First-principles data

formula, space group, case, theory, remark, result
InGaZnO4 (R3m) with Hf on 4% of the Ga sites (4.9×10²⁰ cm⁻³), -, "crystal with Ga and Zn in separate layers, periodic array of neutral dopants, at the undoped r2SCAN lattice, no spin-orbit coupling", LAK on r2SCAN geometries, not checked against measurements, shift of the valence band edge on doping (aligned at the host's cores) -0.016 eV; spectral weight kept by the valence band edge 97 %; share of the valence band edge on Hf 0.1 %; shift of the conduction band edge on doping (aligned at the host's cores) 0.016 eV; spectral weight kept by the conduction band edge 99 %; share of the conduction band edge on Hf 0.5 %
the reaction CHC* → CH* + C* on Mo/N-terminated β-Mo2N(001), -, -, harmonic transition-state theory on RPBE//rev-vdW-DF2, the saddle has no imaginary mode on a rigid slab; a much lower path may exist, "log10 of the forward rate constant in s⁻¹ (200 °C) -5.2; log10 of the forward rate constant in s⁻¹ (300 °C) -2.1; log10 of the forward rate constant in s⁻¹ (400 °C) 0.0; log10 of the backward rate constant in s⁻¹ (300 °C, per site at unit coverages) -11.7"
alpha-quartz SiO2, P3221, Gd on Si's site, r2SCAN with HSE06 band edges, a charge may not be stable; an unsure finite-size correction; the carriers may be the host's own; the host's gap may be too narrow; the carriers probably lie mostly on the host's atoms; this method missed its lab check; 4f levels left out, transition level above valence band (+3/+2) 0.17 eV; transition level below conduction band (+3/+2) 7.62 eV
the reaction CH3OH* → CH3* + OH* on Ni(111), -, -, r2SCAN+rVV10//rev-vdW-DF2, not checked against measurements, reaction energy (each species adsorbed separately) -1.07 eV
gaseous SiCl3(OPh)⁺, -, "doublet, cation of: trichloro(phenoxy)silane", ωB97X-D3(BJ), -, shortest Si-Cl distance (center to ligand) 1.984 Å; longest Si-Cl distance (center to ligand) 2.000 Å; Si-O distance 1.708 Å; smallest Cl-Si-Cl angle 112 degrees; largest Cl-Si-Cl angle 113 degrees; smallest Cl-Si-O angle 104 degrees
the gas-phase dissociation MoF4Cl2 → MoF3Cl2 + F, -, -, CCSD(T)//ωB97X-D3(BJ), not checked against measurements; some of this molecule's thresholds have a large triples correction, bond dissociation energy at 0 K 3.22 eV
"tetragonal (P42/nmc) Hf0.5Zr0.5O2 with Al on 6.25% of the cation sites, Si on 3.12% of the cation sites and compensating vacancies on 1.56% of the O sites", -, "stress-free, one quasi-random Zr15Hf14Al2SiO63 cell", HSE06 hybrid DFT, "not checked against measurements; the tetragonal cell is distorted, and is tetragonal only on average", theoretical band gap (counting any defect levels) 5.67 eV
Li-Sn compound LiSn, "P2/m, #10", "r2SCAN structure, axes b < a < c", r2SCAN meta-GGA, -, "product ρλ of resistivity and mean free path (constant mean free path, from the conductivity's mean over directions) 13.6 ×10⁻¹⁶ Ω m²"
melt-quenched amorphous InGaZnO4 (quench rate 3 K/ps), -, "Ga atom (bonded to 4 O; 3.84 Å from the defect) at interstitial H (charge +1; as a hydroxyl; nearest metals Zn at 2.4 Å, In at 2.6 Å, In at 2.7 Å, In at 2.8 Å and In at 2.8 Å)", HSE06 on r2SCAN geometries, such values missed their lab check; a learned potential made the glass, quadrupole coupling C_Q of ⁷¹Ga -13.8 MHz
vapor-phase elimination of atomic H from CH2(SiH3)2 to give SiH3CHSiH3, -, "parent molecule: 1,3-disilapropane", ωB97M-V//ωB97X-D3(BJ), not checked against measurements, bond dissociation energy at 0 K 4.20 eV
amorphous Si3N4 surface with 4.3 NH2 nm⁻² and 4.3 NH nm⁻², -, "reaction Mo(CO)6 → MoC6O6(NH2)* (in which the surface's Si-N bond parts, with what it took from the surface in brackets) at a full inhibitor layer of HCOOH (bound by HCOOH + NH2* → CHO2* + NH3; 4.3 per nm²), less one molecule per cell,, 1.16 nm² cell, gas at 10 Pa", transition-state theory on rev-vdW-DF2//r2SCAN+rVV10, not checked against measurements; an unconfirmed saddle; its edge-sharing tetrahedra may be unusually reactive; one patch of a glass that a learned potential made; the slab has a lower form; with estimated vibrations, "log10 of the net rate per site in s⁻¹, ignoring competing reactions (150 °C) -12.1; log10 of the net rate per site in s⁻¹, ignoring competing reactions (250 °C) -10.2; log10 of the net rate per site in s⁻¹, ignoring competing reactions (350 °C) -9.0"
O vacancy with added 2 F near the interface of orthorhombic Hf0.5Zr0.5O2(100) on amorphous SiO2, -, 0.3 Å into the orthorhombic Hf0.5Zr0.5O2 from interface 1, TASK, one site in one model; one charge is only metastable; the defect moves or rebonds away from this site; the same calculation in HSE06 missed its lab check, transition level above valence band of orthorhombic Hf0.5Zr0.5O2 (+2/+1) -0.32 eV
amorphous In-Ga-Zn-O (In:Ga:Zn = 2:1:1), -, "O vacancy (charge +1; the missing O was bonded to 2 In and 2 Zn; nearest metals Zn at 1.9 Å, Zn at 2.0 Å, In at 2.4 Å, In at 2.5 Å and Ga at 3.3 Å)", HSE06 hybrid DFT, not checked against measurements; a learned potential made the glass; it may ionize in a larger cell, energy relative to the mean of the two neighbouring charge states (positive if this form is never stable) 0.31 eV
isolated system of one neutral helium atom and one neutral manganese atom, -, lowest electronic state found, scalar-relativistic r2SCAN, -, energy of the next electron configuration found above the lowest (0.05 Å apart) 0.24 eV; energy of the next electron configuration found above the lowest (0.07 Å apart) 0.02 eV; energy of the next electron configuration found above the lowest (0.1 Å apart) 0.94 eV; energy of the next electron configuration found above the lowest (0.25 Å apart) 0.81 eV; energy of the next electron configuration found above the lowest (0.3 Å apart) 0.57 eV; energy of the next electron configuration found above the lowest (0.35 Å apart) 0.04 eV
germanium (Ge), "Fd-3m, #227", "O on Ge's site at the extrinsic stacking fault on (111), charge 0, relative to its site in the bulk", r2SCAN (VASP), not checked against measurements, "site energy (1.2 Å from the fault's middle, in cubic stacking) -0.065 eV; site energy (2.0 Å from the fault's middle, in hexagonal stacking) -0.055 eV; site energy (4.5 Å from the fault's middle, in hexagonal stacking) -0.043 eV; site energy (5.3 Å from the fault's middle, in cubic stacking) -0.086 eV; site energy (8.6 Å from the fault's middle, in cubic stacking) -0.013 eV"
Ag3O, P-31m, r2SCAN structure, LAK, "it has a gap, or nearly one, in some functional, so may be no metal", mean Fermi velocity 3.53 ×10⁵ m/s